compound  symmetry  system  theory  remark  result
amorphous Si3N4 with 4.3 NH2 and 4.3 NH per nm²  -  F atom (bonded to W; one of 5 alike) of intact adsorbed WF6, coverage 0.86 per nm²  PBEsol ΔSCF on r2SCAN+rVV10 geometries  its lab check passed, but had no case like this; one small patch, and a learned potential made the glass; the surface is metastable, as it has a lower form; partly dissociated, with a bond stretched by over 18%; less sure, as electrons probably drifted into a level that the hole pulls down  core-level F 1s binding energy (from the vacuum level of the adsorbate-free surface, calibrated to one measured line) 689.10 eV
Si2Cl6 adsorbed on Si(111), with one CH3 on each top Si atom  -  coverage 0.87 per nm², intact  HSE06-D3//r2SCAN+rVV10  not checked against measurements  adsorption energy (negative if bound) -0.47 eV
a-SiO2 (4.1 OH/nm²)  -  Si atom (in C3H9Si; bonded to 3 C, and to O of the surface) of the adsorbed product of the step O-H* + SiMe3Cl → O-SiMe3* + HCl, 0.69 nm⁻² coverage  HSE06 ΔSCF on r2SCAN+rVV10 geometries  its lab check passed, but had no case like this; one small patch, and a learned potential made the glass; the surface is metastable, as it has a lower form; the product may have lower forms  core-level Si 2p3/2 binding energy (from the vacuum level of the adsorbate-free surface, calibrated to one measured line) 106.62 eV; core-level Si 2p3/2 binding-energy shift (relative to the substrate's own line) -2.29 eV
W  Im-3m  Au on W's site at the top of the slip by 1/2[11-1] on (112)  r²SCAN  not checked against measurements; the reference site may not be converged  segregation energy (on the site nearest the fault plane, negative if bound) -1.476 eV